We ran DFT (r2SCAN) on Ca2YAg3 [Cmmm] and found that its unscreened plasma frequency is 4.84 eV, its root mean square (RMS) electron velocity on the Fermi surface is 5.84 ×10⁵ m/s, its electrical resistivity times electron MFP is 13.4 ×10⁻¹⁶ Ω m², its lowest free-carrier plasma energy is 4.01 eV, its maximum plasma energy ħω_p is 5.29 eV and its resistivity scaling figure of merit ρλ for the best axis is 11.1 ×10⁻¹⁶ Ω m².
When Tl3Np3ZrS8 [R-3m] is calculated with r2SCAN+rVV10 shifted to the HSE06 gap, the long-wavelength refractive index is 2.87, the ε_inf is 8.26, the n at 589 nm is 3.15, the long-wavelength refractive-index anisotropy is 0.441, the 589 nm birefringence is 0.522 and the photon energy hν at the 1 per micron onset of direct absorption is 0.97 eV.
We ran hybrid DFT (HSE06) on orthorhombic manganese dioxide [Pbcn] and found that its calculated bandgap is 2.3 eV. Measurements on MnO2 (β) find a band gap of 0.26 eV (thermal gap from intrinsic conduction, intrinsic conductivity vs temperature).
We ran r2SCAN+U on monoclinic Rb4NpI7 [C2/m] and found that its saturation magnetization is 0.069 T.
We ran DFT (r2SCAN) on monoclinic Li4TiOsO6 [C2] and found that its calculated minimum direct energy gap is 1.18 eV and its calculated fundamental gap including spin–orbit effects is 0.81 eV.
When monoclinic Cs2Ho2NpSe6 [C2/m] is calculated with r2SCAN+rVV10, the abs(ms) on Np (SOC, no 4f moments) is 2.91 μ_B.
When PdTeSe [P3m1] is calculated with r2SCAN+rVV10, the modulus of rigidity is 24.8 GPa, the E is 66.2 GPa, the Poisson ratio (ν) is 0.34, the crystal density is 7.88 g/cm3, the hydrostatic bulk modulus is 64.5 GPa and the universal elastic anisotropy (AU) is 1.2.
We ran r2SCAN+rVV10 on rhombohedral Sr2RhGa [R3m] and found that its ρλ figure of merit along the worst transport axis is 24.4 ×10⁻¹⁶ Ω m².
When orthorhombic NbFeAl [Amm2] is calculated with r2SCAN + spin-orbit coupling, the magnetic polarization J (spin only) is 0.26 T.
When La5As4P [Immm] is calculated with r2SCAN+rVV10, the enthalpy of formation is -1.8 eV/atom.
We ran DFT (r2SCAN) on the 119Sn Mössbauer spectrum of tetragonal Sn2MoO6 [P42/mnm] and found that its Sn isomer shift δ (vs. CaSnO3 or SnO2) is 0.17 mm/s, its nuclear quadrupole splitting of Sn is -0.53 mm/s, its principal EFG component Vzz at the Sn site is 6.43 ×10²¹ V/m² and its Sn quadrupolar asymmetry parameter ηQ is 0.08.
We ran r2SCAN+U on rhombohedral FrFe(CO3)2 [R-3] and found that its volume is 14 Å³/atom.